DFT results

crystal	case	method	remark	result
pristine Ge(100) in the p(2×2) asymmetric-dimer structure	band of the skeletal bend at N bonded to two C and Ge (mixed with the Ge-N stretch of N bonded to two C and Ge; motion of the slab's own bonds; one mode per cell) at the reacting site after the step SiMe3(NMe2) → SiMe3* + NMe2*, 1.3 nm² cell	PBEsol	not checked against measurements; the product may have lower forms; rough, from few k-points	in-plane infrared intensity I_x + I_y per cell 39 km/mol
amorphous In-Ga-Zn-O (In:Ga:Zn = 1:1:2)	O atom (bonded to 1 Ga and 3 Zn; 2.92 Å from the defect) at an O vacancy holding one H (charge +1; as H on metal; the missing O was bonded to 2 Ga and 1 Zn; nearest metals Ga at 1.8 Å, Zn at 2.2 Å, Ga at 2.9 Å, Zn at 3.1 Å and Zn at 3.2 Å)	r2SCAN	such values missed their lab check; a learned potential made the glass; includes a lasting rearrangement of the glass; the sign means little, as η is near 1	¹⁷O quadrupolar coupling constant C_Q 2.48 MHz; η (EFG) 0.91